First-principles data

- unsupported (-111) nanosheet comprising 6 cationic layers of m-HfO2 (P21/c), bare, doped with 1 Y for Hf and 1 interstitial H per 44 Å² cell, dopants in the second cation layer: PBEsol on r²SCAN+rVV10 geometries (remark: the same calculation in r2SCAN+rVV10 missed its lab check) segregation energy from the film's middle (negative if favorable) 0.020 eV per Y
- a free-standing (-111) film of 6 cation layers cut from monoclinic (P21/c) Hf0.5Zr0.5O2, Hf and Zr in alternate planes, bare, doped with 2 Y for Hf and 1 O vacancy per 44 Å² cell, dopants in the outermost cation layer: r²SCAN+rVV10 (remark: this method missed its lab check) segregation energy from the film's middle (negative if favorable) -1.122 eV per Y
- freestanding (01-12)-oriented α-Al2O3 (corundum structure, R-3c) film 8 cation layers thick, indexed on a 4.8 × 4.8 × 13.0 Å cell, 2×2 cell, bare, doped with 1 Y for Al per 97 Å² cell, dopants in the second cation layer: PBEsol on r²SCAN+rVV10 geometries (remark: the same calculation in r2SCAN+rVV10 missed its lab check) segregation energy from the film's middle (negative if favorable) -0.656 eV per Y